Calculated properties

Li₂C₂N₈·2H₂O (#2) was studied in r2SCAN+rVV10, where its electron effective mass parallel to the layers equals 4.9 m_e, its electron effective mass mn* (density of states) equals 8.8 m_e, its Nc at 300 K equals 6.5e+20 cm^-3, its energy separation between the two lowest conduction bands equals 0.16 eV, its hole effective mass mp* equals 30 m_e and its in-plane mh* equals 20 m_e.